Calculated properties

crystal & system & theory & remark & result \\
\hline
amorphous SiO$_2$ surface with 4.1 OH groups per nm² & band of the rock of CH3 bonded to Si (the highest in wavenumber of 3 such; 3 modes per cell) at the reacting site after the step O-H* + SiMe3(OEt) → O-SiMe3* + EtOH, lateral cell size 1.5 nm² & DFT-PBEsol & not checked against measurements; one small patch, and a learned potential made the glass; the product may have lower forms; rough, from few k-points & integrated IR absorption intensity per cell, summed over both in-plane polarisations 370 km/mol \\
amorphous WO3 with 4.1 OH per nm² (a model of tungsten's native oxide) & bis(ethylcyclopentadienyl)ruthenium adsorbed on a full inhibitor layer of butylphosphonic acid (bound by BuPO3H2 + OH* → PC4H10O3* + H2O; 1.4 per nm²), 1.46 nm² cell & transition-state theory on r2SCAN+rVV10 & not checked against measurements; its electronic state is in doubt; one patch of a glass that a learned potential made; with estimated vibrations & activation energy of non-dissociative desorption at 250 °C (Arrhenius) 0.94 eV; log10 of the attempt frequency for molecular desorption in s⁻¹ at 250 °C 18.2; lg(k$_{des}$/s⁻¹), molecular desorption, T = 150 °C 7.0; lg(k$_{des}$/s⁻¹), molecular desorption, T = 250 °C 9.2; lg(k$_{des}$/s⁻¹), molecular desorption, T = 350 °C 10.6 \\
reaction cod* + O* → cyclo[CH2CH2CHCHCH2CHCHCH]* + OH* on Rh(211) & cod: 1,5-cyclooctadiene & RPBE//rev-vdW-DF2 & - & barrier height from the separately adsorbed reactants 1.72 eV \\
gas-phase ligand-exchange reaction Hf(CH$_3$O)$_4$ + AlH$_3$ → HfH(CH$_3$O)$_3$ + AlH$_2$(CH$_3$O) & - & transition-state theory with Eckart tunneling on r2SCAN-D4//ωB97X-D3(BJ) & not checked against measurements; in ωB97M-V at 300 °C it's limited by the products' separation, so only an upper bound; overstated, as the saddle lies below the reactants; the pair may be trapped as a complex & log10 of the high-pressure-limit rate constant (cm³ molecule⁻¹ s⁻¹) at 100 °C -11.1; log10 of the high-pressure-limit rate constant (cm³ molecule⁻¹ s⁻¹) at 200 °C -10.2; log10 of the high-pressure-limit rate constant (cm³ molecule⁻¹ s⁻¹) at 300 °C -9.8; log10 of the high-pressure-limit rate constant (cm³ molecule⁻¹ s⁻¹) at 400 °C -9.5 \\
hydroxylated tetragonal SrTiO3(001), SrO-ended, with 3.3 OH that bridge two Sr and 3.3 lattice OH per nm² & etch step HF(g) → F (on 2 Sr) + H (on 1 OH) (HF splitting its H-F bond, starting over Sr and O), lateral cell area of 1.21 nm² & r2SCAN+rVV10 & not checked against measurements; the surface is metastable, as it has a lower form & reaction energy ΔE$_r$ from the isolated reactants to the product -1.42 eV; ΔE$_{rxn}$ for the same dissociation from isolated reactants to the lowest-energy product located (not necessarily the bonding shown in the equation) -1.93 eV \\
tetragonal (P42/nmc) Hf0.5Zr0.5O2 with Lu on 6.25% of the cation sites and compensating vacancies on 1.56% of the O sites & clamped to the polar phase's (111) plane at +2% biaxial strain, in its own lowest orientation, one quasi-random Hf15Zr15Lu2O63 cell & r2SCAN+rVV10 & not checked against measurements; the tetragonal cell is distorted, and is tetragonal only on average & shortest pseudocubic lattice parameter 5.116 angstrom; intermediate-length cell edge in the pseudocubic setting 5.121 angstrom; longest cell edge in the pseudocubic setting 5.206 angstrom \\
cubic AlAs & point defect Ru$_\text{Al}$, defects of charge +1 at 1 × 10²⁰ cm⁻³, no scattering by free electrons or holes & HSE06 (partly with r2SCAN force constants) + T-matrix and Boltzmann transport & the same calculation in r2SCAN missed its lab check on dopants that give free carriers; the defect's scattering is probably a little low & relative decrease in lattice thermal conductivity κ$_L$ at room temperature 55 %; defect contribution to the thermal resistivity at room temperature 12 m K/kW \\
hydroxylated monoclinic ZrO$_2$($\bar{1}$11) with 4.5 bridging OH nm⁻² & H2 adsorbed on a full inhibitor layer of acetic acid (bound by AcOH + OH* → C2H3O2* + H2O; 4.5 per nm²), lateral cell area: 1.33 nm² & transition-state theory on optB88-vdW//r2SCAN+rVV10 & r2SCAN+rVV10 missed its lab check on layers' densities and losses & activation energy of non-dissociative desorption at 250 °C (Arrhenius) 0.13 eV; lg(k$_{des}$/s⁻¹), molecular desorption, T = 150 °C 12.4; lg(k$_{des}$/s⁻¹), molecular desorption, T = 250 °C 12.7; lg(k$_{des}$/s⁻¹), molecular desorption, T = 350 °C 12.9; lg(k$_{des}$/s⁻¹), molecular desorption, T = 450 °C 13.0 \\
anatase TiO$_2$ & point defect Pb$_\text{Ti}$ & DFT (r2SCAN) & this charge state isn't settled & QTAIM charge of the Pb atom with the defect in the +4 charge state 2.20 e; QTAIM charge of the Pb atom with the defect in the +3 charge state 2.21 e; QTAIM charge of the Pb atom with the defect in the +1 charge state 2.28 e; QTAIM charge of the Pb atom with the defect in the 0 charge state 2.31 e; QTAIM charge of the Pb atom with the defect in the -2 charge state 1.57 e \\
hydroxylated α-Al$_2$O$_3$(0001) with 15.3 bridging OH/nm² & reaction O-H* + O-Zr(NMe2)3* → (O)2Zr(NMe2)2* + HNMe2 (later ligand exchange; following O-H* + Zr(NMe2)4 → O-Zr(NMe2)3* + HNMe2; the grafted Zr is bonded to one O and two OH of the surface), 1.37 nm² slab cell & transition-state theory on ωB97M-V//r2SCAN+rVV10 & r2SCAN+rVV10 missed its lab check on barriers; the products lie above the transition state & log10(k/s⁻¹) at 100 °C 11.4; log10(k/s⁻¹) at 200 °C 11.7; log10(k/s⁻¹) at 300 °C 11.8; log10(k/s⁻¹) at 400 °C 11.9 \\
hydroxylated m-HfO$_2$($\bar{1}$11) with 2.3 terminal and 2.3 bridging OH groups per nm² & band of the bend of OH bonded to two Hf (the higher in wavenumber of 2 such; one mode per cell) at the reacting site before the step O-H* + ZnEt2 → O-ZnEt* + C2H6, lateral cell size 1.3 nm² & r2SCAN+rVV10 & such values missed their lab check in r2SCAN+rVV10 & harmonic frequency 1089 cm-1; harmonic frequency of the deuterated isotopologue (D replacing H) 790 cm-1 \\
gaseous BiO & name: bismuth monoxide & ωB97M-V without VV10//ωB97X-D3(BJ) & not checked against measurements & static electronic polarizability (α$_{xx}$ + α$_{yy}$ + α$_{zz}$)/3 7.33 Å3 \\